Computed values

Within PBEsol ΔSCF on r2SCAN+rVV10 geometries, a surface Mg atom (bonded to 5 O; 1.1 Å below the adsorbate-free surface's top heavy atom) beside intact adsorbed SiH2Cl2 on hydroxylated MgO(111), with 13.1 bridging OH per nm² (coverage 1.09 per nm²) (remark: its lab check passed, but had no case like this; at best metastable, as a reacted form is lower; a bond of the surface opens) is found to have a Mg 2p3/2 chemical shift referenced to the substrate's own Mg 2p3/2 line of 0.36 eV. Within PBEsol ΔSCF on r2SCAN+rVV10 geometries, a Mg atom (bonded to 3 O of the surface) of the adsorbed product of the step O-H* + O-Mg(C5H5)* → (O)2Mg* + CpH (earlier: MgCp2 binds at O-H and loses Cp as CpH) on hydroxylated α-Al₂O₃(0001) surface with 15.3 bridging OH groups per nm² (coverage 0.73 per nm²) (remark: not checked against measurements; the product may have lower forms) is found to have a Mg 2p3/2 CLS relative to Mg with 10 C neighbors in gaseous Mg(C5H5)2 of -2.66 eV.